First-principles data

1. InSr5Ge2 (space group Fmmm), Pb_In center, 1/4 substitution: PBEsol density of states within about 0.4 eV of the Fermi level 0.726 states/eV per atom
2. SnHf4Se10 (space group C2/m), Sn_i (q = 0) center, cell size N_atoms = 30: rVV10 density of states within about 0.4 eV of the Fermi level 0.202 states/eV per atom
3. Pd5TiZr2 (space group I4/mmm): HSE06 density of states within about 0.4 eV of the Fermi level 0.454 states/eV per atom
4. Sr2Pt2Al3 (space group C2/m): r2SCAN+SOC density of states within about 0.4 eV of the Fermi level 0.391 states/eV per atom
5. In10NiLa2 (space group I4/mmm): r2SCAN (remark: doubtful) density of states within about 0.4 eV of the Fermi level 0.417 states/eV per atom
6. AuAgBiSe3 (space group P21/m): r2SCAN density of states within about 0.4 eV of the Fermi level 0.398 states/eV per atom
7. SnLa2CaN (space group P4/mmm), V_La (q = 0) center, cell size N_atoms = 30: HSE06 density of states within about 0.4 eV of the Fermi level 0.268 states/eV per atom
8. AlCu4Zr (space group F-43m), Sn_Al center, 1/4 substitution: PBEsol density of states within about 0.4 eV of the Fermi level 0.609 states/eV per atom
9. 1T-TaS2 (space group P-3m1), Zr substituting for Ta, 25% Zr: rVV10 density of states within about 0.4 eV of the Fermi level 0.468 states/eV per atom
10. Au3Pt2Y3 (space group P31m), Lu_Y center, 1/9 substitution: PBEsol density of states within about 0.4 eV of the Fermi level 0.554 states/eV per atom
11. Pd6HfSc (space group P6_3/mmc), V_Pd (q = 0) center (site 1 of 2), cell size N_atoms = 32: HSE06 density of states within about 0.4 eV of the Fermi level 0.211 states/eV per atom
12. MoFeGa (space group P-62m), neutral Mo vacancy, 27-atom cell: r2SCAN density of states within about 0.4 eV of the Fermi level 0.663 states/eV per atom, spin polarisation near the Fermi level -8.97 %, net spin moment of the cell 14.17 μB, largest spin moment on one atom 2.365 μB
13. Ni3YSi3 (space group I4/mmm), Au_Ni center (5-fold site), 1/12 substitution: HSE03 density of states within about 0.4 eV of the Fermi level 0.296 states/eV per atom
14. In3La10Sb3 (space group P-62m), In_La (q = 0) center (14-fold site), cell size N_atoms = 32: r2SCAN+rVV10 density of states within about 0.4 eV of the Fermi level 1.004 states/eV per atom
15. BiAg3Te4 (space group C2/m), Ag_Te (q = 0) center (next to 5 Ag and 1 Bi), cell size N_atoms = 24: HSE06 density of states within about 0.4 eV of the Fermi level 0.345 states/eV per atom
16. PbPdO2 (space group Imma), neutral O vacancy, 32-atom cell: r2SCAN (remark: doubtful: the average over energy may be far from the value at the Fermi level itself, and can even change the other way) density of states within about 0.4 eV of the Fermi level 0.097 states/eV per atom